Calculated properties

rev-vdW-DF2//r2SCAN+rVV10 predicts that the reaction MoCl5 → MoCl4* + Cl* at a full inhibitor layer of methanesulfonic acid (bound by MeSO3H → CH3SO3* + ½ H2; 5.9 per nm²), less one molecule per cell, on clean (110) surface of molybdenum (1.54 nm² supercell) (remark: not checked against measurements; a higher saddle may lie on the way; an unconfirmed saddle; the reference layer relaxed to a lower form) has a transition-state level, with the zero of energy at the separated reactants of -0.12 eV.
r2SCAN-D4//ωB97X-D3(BJ) predicts that gaseous LaCp2 (name: bis(cyclopentadienyl)lanthanum) (remark: not checked against measurements; a ground state's spin is unsure; not a one-electron transition, so may not be a spectrum's first strong band) has a vertical electron detachment energy of the anion of 0.49 eV.
rev-vdW-DF2//r2SCAN+rVV10 gives the reaction [C6H15O3Si]* + HfCp(NMe2)3 → NMe2* + [C6H15O3Si]Hf(C5H5)(NMe2)2* (HfCp(NMe2)3 = (cyclopentadienyl)tris(dimethylamido)hafnium) at a full inhibitor layer of trimethoxy(propyl)silane (bound by Si(nPr)(OMe)3 → SiC6H15O3* + ½ H2; 1.9 per nm²) on clean (0001) surface of ruthenium (1.57 nm² supercell) (remark: not checked against measurements) an energy of the adsorbed products relative to the separated reactants of 0.75 eV.
transition-state theory on rev-vdW-DF2//r2SCAN+rVV10 gives the reaction Hf-O-H* + InMe3 → Hf-O-InMe2* + CH4 (next cycle's ligand exchange; following O-H* + HfCl4 → O-HfCl3* + HCl and then O-HfCl3* + H2O → O-HfCl2(OH)* + HCl and then O-HfCl2(OH)* + H2O → O-HfCl(OH)2* + HCl and then O-HfCl(OH)2* + H2O → O-Hf(OH)3* + HCl; the grafted Hf is bonded to one O and one OH of the surface) on α-cristobalite SiO2(101) with 4.9 single silanols per nm² (1.63 nm² cell) (remark: r2SCAN+rVV10 missed its lab check on barriers) a lg(k/s⁻¹), adsorbed state → TS, at 300 °C of 8.1 and a lg(k/s⁻¹), adsorbed state → TS, at 400 °C of 8.7.
PBE0-D3(BJ)//ωB97X-D3(BJ) gives the gas-phase ion-pair formation e⁻ + Mo(NtBu)(NMe2)2 → Mo(NMe2)2⁻ + NtBu⁺ (rearranged) + e⁻ (remark: not checked against measurements; the double hybrid and the other functionals disagree; a ground state's spin is unsure) a thermochemical threshold E$_{th}$(0 K) of 9.96 eV.
rev-vdW-DF2//r2SCAN+rVV10 gives the etch step *WO2 + *Cl → WO2Cl(g) (the W is an adatom, and takes Cl from the terrace) on W(110) bearing 3.5 terrace Cl per nm² (1.13 nm² surface cell) (remark: not checked against measurements; a higher saddle may lie on the way; the open-shell product is less sure) an overall barrier including desorption (largest rise from any state to a later one) of 5.77 eV.
r2SCAN+rVV10//rev-vdW-DF2 gives epsilon-zirconium dihydride in I4/mmm, tetragonal (remark: not checked against measurements) a formation energy from the elements of -0.66 eV/atom. When it is measured, the formation enthalpy is -40.4 kcal/mol, or -0.584 eV/atom (single crystal, 298.15 K).
r2SCAN + Boltzmann transport with a constant mean free path predicts that the yttrium vanadium boride YVB$_{4}$ in Pbam, orthorhombic (r2SCAN-optimized geometry with lattice parameters c < a < b) (remark: not checked against measurements) has a [ρ(B) − ρ(0)]/ρ(0) (orbital, B ⊥ J, mean of three axes, Bλ = 100 T nm) of 3.5 %, a [ρ(B) − ρ(0)]/ρ(0) (orbital, B ⊥ J, mean of three axes, Bλ = 1000 T nm) of 110 %, a longitudinal orbital MR ratio [ρ(B) − ρ(0)]/ρ(0) at Bℓ = 100 T nm, three-axis mean of 1.7 % and a longitudinal orbital MR ratio [ρ(B) − ρ(0)]/ρ(0) at Bℓ = 1000 T nm, three-axis mean of 26 %.
RPBE on r2SCAN+rVV10 geometries gives a shorted capacitor of wurtzite Ga0.67Sc0.33N (0001) between N-ended MoN(0001) electrodes (8 cation planes thick, ordered alloy with zigzag chains of the rarer cation, NiAs-type MoN strained to fit the film, abrupt single-domain model) (remark: the same calculation in r2SCAN+rVV10 missed its lab check; an electrode reconstructed; includes any change in the interface's bonding) a change in electron Schottky barrier height on polarization reversal (P away from minus toward the electrode) of 0.23 eV.
r2SCAN gives TiN (titanium nitride) in Fm$\bar{3}$m, cubic (under uniaxial compression along [110], all other stress components relaxed) (remark: past the first instability in r2SCAN) an elastic strain energy per atom under a compressive strain of 20% of 772.3 meV per atom, an elastic strain energy per atom under a compressive strain of 22% of 948.6 meV per atom, an elastic strain energy per atom under a compressive strain of 23% of 1040.4 meV per atom, an elastic strain energy per atom under a compressive strain of 23.5% of 1087.2 meV per atom, an elastic strain energy per atom under a compressive strain of 24% of 1134.8 meV per atom and an elastic strain energy per atom under a compressive strain of 25.1% of 1239.0 meV per atom.
PBEsol predicts that Ta (tantalum) in Im$\bar{3}$m, cubic (uniaxial strain ε$_{zz}$, z ⊥ (100), ε$_{xx}$ = ε$_{yy}$ = ε$_{xy}$ = 0) has a true stress at 1.2% tensile strain of 3.30 GPa, a true stress at 3% tensile strain of 7.80 GPa, a true stress at 6% tensile strain of 14.2 GPa, a true stress at 9% tensile strain of 19.4 GPa, a true stress at 12% tensile strain of 23.5 GPa and a true stress at 15% tensile strain of 26.9 GPa.
RPBE//rev-vdW-DF2 predicts that C$_{2}$H$_{5}$ adlayer on the Al-terminated Al$_{3}$Ta (110) facet (surface cell area 1.4 nm²) (remark: not checked against measurements; the surface itself rearranges; at best metastable in rev-vdW-DF2; may be far too high, as forms that rebuild the surface were set aside) has an average formation energy per adsorbate at a coverage of 9.3 nm⁻², relative to gas-phase CH$_{4}$ and H$_{2}$ of 2.84 eV.
r2SCAN predicts that the complex formed by a F substitutional on O and a F interstitial defect in bixbyite indium oxide in Ia$\bar{3}$, cubic (charge 0, atom: F with 3 In at 2.16 to 2.37 Å, 1 F at 2.38 Å and 4 O at 2.45 to 2.70 Å, part of the defect) has a ground-state q$_{Bader}$(F) of -0.80 e.
ωB97X-D3(BJ) predicts that the gas-phase reaction MoO2Br2 + Si(NH2)(OSiH3)3 → MoO2(NHSi(OSiH3)3)Br + HBr (second reactant: a molecular model of an amino group on oxide; surface modeled: silicon oxynitride) has a r(Mo–Br) of the reacting bond in the first reactant of 2.38 Å, a MBO(Mo–Br) for the reacting bond in the first reactant of 1.03, an atomic charge of Mo in the first reactant from Hirshfeld population analysis of 0.83 e, a reacting H-N bond distance in reactant 2 of 1.01 Å and a MBO of the reacting H–N bond in reactant 2 of 0.93.
r2SCAN+rVV10 predicts that a Te atom (bonded to 2 Si) of gaseous bis(trimethylsilyl)tellurium (Te(SiMe3)2) (in the isolated-molecule limit) has a r(Te-Si) of 2.52 Å.
rev-vdW-DF2 predicts that the reaction RhCl(CO)2(g) + Al(CH3)3(g) → Rh(s) + Al(CH3)2Cl(g) + 2 CO(g) + CH3(g) (remark: this method missed its lab check, putting depositions too far uphill) has a reaction energy from total electronic energies of 1.06 eV, a ΔG at 200 °C with each gas at 1 bar of -0.32 eV, a ΔG at 300 °C with each gas at 1 bar of -0.58 eV and a ΔG at 400 °C with each gas at 1 bar of -0.83 eV.
RPBE//rev-vdW-DF2 gives the reaction TiCl* + H* → Ti* + HCl* on Si-terminated C49-TiSi2(021) (axes a < c < b) an E$_{act}$ vs. separately adsorbed reactants of 2.55 eV.
PBEsol + Boltzmann transport with a constant mean free path predicts that YMgZn in P-62m (r2SCAN structure) (remark: the same calculation in r2SCAN missed its lab check; so anisotropic that a polycrystal's value can lie far from the mean) has an apparent carrier concentration from the magnitude of the mean Hall coefficient at 295 K of 1.07 ×10²² cm⁻³ and a μ$_{Hall}$/ℓ (T = 295 K, MFP ℓ in nm) of 3.39 cm² V⁻¹ s⁻¹.
ωB97M-V//PBE0-D3(BJ) gives gaseous RhCp(C2Me2)(CO) (C2Me2: 2-butyne) a ground-state spin multiplicity (2S+1) of 1.
PBEsol gives monoclinic (P21/c) HfO2 with Al on 6.25% of the cation sites, Ce on 3.12% of the cation sites and compensating vacancies on 1.56% of the O sites (stress-free, one quasi-random Hf29Al2CeO63 cell) (remark: not checked against measurements) a min(a$_{pc}$, b$_{pc}$, c$_{pc}$) of 5.099 Å, a median of the three pseudocubic lattice parameters of 5.155 Å and a maximum pseudocubic lattice parameter of 5.261 Å.
PBEsol gives wurtzite AlN with Sc on 41.7% of the cation sites ((0001) film at -1% biaxial strain, one quasi-random Al28Sc20N48 cell, single domain) (remark: not checked against measurements; functionals disagree widely) a piezoelectric strain coefficient d$_{33}$,f of a clamped thin film, normal to the film plane of 15.48 pm/V.
r2SCAN+rVV10 gives a Pca2_1 ZrO$_{2}$ (011) slab in vacuum (8 cation layers) (polarization along c, HF adsorbed on both sides, 1 per side per 38 Å² surface cell) (remark: not checked against measurements; it may have no barrier to the lower form; only metastable) a cation interlayer distance d_1,2, counted from the positive polar face of 1.484 Å, a cation interlayer distance d_2,3, counted from the positive polar face of 1.978 Å, a cation interlayer distance d_3,4, counted from the positive polar face of 1.734 Å, a cation interlayer distance d_4,5, counted from the positive polar face of 1.897 Å, a cation interlayer distance d_5,6, counted from the positive polar face of 1.698 Å and a cation interlayer distance d_6,7, counted from the positive polar face of 1.937 Å.
HSE06 on r2SCAN geometries predicts that an O atom (bonded to 2 In, 1 Ga and 1 Zn at 1.94 to 2.23 Å) in amorphous indium gallium zinc oxide with an atomic ratio of In:Ga:Zn = 2:2:1 (melt-quench model no. 2, without defects) (remark: such values missed their lab check; a learned potential made the glass) has a ¹⁷O quadrupole coupling C_Q (eQV_zz/h) of -1.92 MHz.
r2SCAN predicts that an O atom (bonded to 3 Ga at 1.86 to 1.90 Å) in amorphous indium gallium zinc oxide with an atomic ratio of In:Ga:Zn = 1:3:2 (melt-quench model no. 3, without defects) (remark: such values missed their lab check; a learned potential made the glass) has a ¹⁷O quadrupole coupling C_Q (eQV_zz/h) of 5.95 MHz and an EFG tensor asymmetry of 0.66.